Simulation summary

Formula	Space group	System	Functional	Remark	Result
gaseous (tert-butyl)phosphine (PH2(tBu))	-	C atom (bonded to 3 H and C; one of 3 alike), isolated molecule	RPBE ΔSCF on r²SCAN+rVV10 geometries	-	EB(C 1s) (E_vac = 0, calibrated to one experimental line) 290.49 eV; shift in C 1s core ionisation energy relative to carbon attached to 4 H in CH4 gas -0.35 eV
clean (100) surface of TiN	-	SiH2I2 adsorbed on a full inhibitor layer of aniline (bound by aniline → C6H6N* + ½ H2; 4.5 per nm²), less one molecule per cell,, lateral cell area: 1.78 nm²	transition-state theory on rev-vdW-DF2//r²SCAN+rVV10	not checked against measurements; with estimated vibrations	Ea(molecular desorption, 400 °C) in the Arrhenius rate law 0.59 eV; log10 k_des (k_des in s⁻¹) for desorption of the intact molecule at 250 °C 11.0; log10 k_des (k_des in s⁻¹) for desorption of the intact molecule at 400 °C 12.3; log10 k_des (k_des in s⁻¹) for desorption of the intact molecule at 550 °C 13.1
HfZrO4	Pc	Mn on Hf's site, an ordered alloy, in its lowest form at each charge	DD-r²SCAN	the supercell may bias an open shell's anisotropy; not checked against measurements	lowest principal value of the elastic dipole tensor for q = -1, EF = E_VBM (positive = expansive) -7.7 eV; intermediate principal component of the defect elastic dipole in charge state -1, Fermi energy at the valence-band maximum, positive for a defect that expands the host -4.1 eV; highest elastic dipole principal value for the defect with charge -1, Fermi level at the top of the valence band (expansion positive) 4.0 eV
gas-phase dissociation HfCp2Cl2 → HfCp2Cl + Cl	-	-	B2GP-PLYP-D3(BJ)//ωB97X-D3(BJ)	not checked against measurements	energy required to break the bond at T = 0 K 4.72 eV
a-In–Ga–Zn–O with cation ratio In:Ga:Zn = 3:1:2	-	36 In atoms, sample 6, generated by quenching, no defect introduced	HSE06 on r²SCAN geometries	such values missed their lab check, which had only other elements; a learned potential made the glass	average magnitude of the ¹¹⁵In quadrupole coupling constant C_Q over all In atoms 220 MHz; mean indium-115 quadrupolar coupling magnitude C_Q for the 17 atoms with 5 oxygen nearest neighbours 234 MHz; mean indium-115 quadrupolar coupling magnitude C_Q for the 18 atoms with 6 oxygen nearest neighbours 212 MHz
amorphous InGaZnO4 of low density (5.24 g/cm³)	-	In atom (bonded to 4 O; to 5 O without the defect; 2.28 Å from the defect) at an O vacancy (charge 0; the missing O was bonded to 1 In, 1 Ga and 1 Zn; nearest metals Ga at 1.5 Å, Zn at 1.7 Å, In at 2.3 Å, Zn at 3.0 Å and Zn at 3.2 Å)	LAK on r²SCAN geometries	such values missed their lab check, which had only other elements; a learned potential made the glass; the structure isn't a minimum in HSE06	¹¹⁵In NQCC (C_Q) 383 MHz
initially bare Ag(100), after adsorbing 3.0 Br per nm²	-	reaction 1/2 Br2(g) → Br(surface), 1.33 nm² cell	rev-vdW-DF2//r²SCAN+rVV10	r2SCAN+rVV10 missed its lab check	ΔEr averaged over coverage from 0 to this value -1.75 eV; mean energy change of the reaction on going from 0.8 nm⁻² to this coverage -1.75 eV
Rh	Fm-3m	in tension along [100], other stresses relaxed	DFT (r2SCAN)	run without spin, though a magnetic state lies lower at the highest stress	lateral strain ε_lat normal to the plane containing the load axis and [010] at 1% longitudinal tensile strain -0.3 %; lateral strain ε_lat normal to the plane containing the load axis and [010] at 2.5% longitudinal tensile strain -0.7 %; lateral strain ε_lat normal to the plane containing the load axis and [010] at 5% longitudinal tensile strain -1.3 %; lateral strain ε_lat normal to the plane containing the load axis and [010] at 7.5% longitudinal tensile strain -1.9 %; lateral strain ε_lat normal to the plane containing the load axis and [010] at 10% longitudinal tensile strain -2.5 %
the aqueous cleavage of the Si-Si bond of Si(OH)3-SiH3 (a cluster model of silicon) by two HF	-	3 further explicit waters, etchant at 1 mol/L, its parts already together, associative path	ωB97M-V/SMD//B3LYP-D4	this method missed its lab check; the change with temperature is unreliable	Δ‡G at 80 °C (greatest increase from the reactants or any preceding local minimum) 88.2 kJ/mol; log10 k (Eyring, per bond, k in s⁻¹, 80 °C, 1 M preassociated etchant) -0.2
β-Si3N4	P6_3/m	nearest-neighbor C(N)–C(Si) pair, defect charge +1, C1 point symmetry	RPBE at r²SCAN's lattice	the structure may be metastable in r2SCAN	mean distance from C to 3 N neighbours (for the defect's C nearest to N, 84-site cell, one k-point) 1.523 Å; carbon–carbon bond distance in the defect centre (cell of 84 sites, Brillouin zone sampled at one point) 1.689 Å
the first intermediate in the aqueous cleavage of the Si-N bond of Si(NHSiH3)3-NH2 (a cluster model of silicon nitride) by OH⁻ with N(CH3)4⁺	-	3 further explicit waters, etchant at 1 mol/L, its parts already together, associative path; at this point: adduct	B3LYP-D4/C-PCM	-	d(Si–N) for the bond to the leaving group 1.784 Å; Si-O bond length (entering group) 1.862 Å; angle θ between the newly formed bond and the bond to the leaving group (LG) 89 deg
AlN	-	V(Al)-mediated Hf(Al) diffusion, path: the lowest for long-range travel, charge -2	DFT (PBEsol)	a rival form or path lies close; not checked against measurements	lowest eigenvalue of the saddle-point elastic dipole tensor relative to the orientation-averaged ground state (positive for lattice expansion) -7.6 eV; intermediate principal value of the saddle-point elastic dipole tensor relative to the orientation-averaged ground state (positive = expansive) 1.2 eV; highest principal value of the activation elastic dipole tensor (saddle point minus orientation-averaged ground state, positive for expansion) 16.4 eV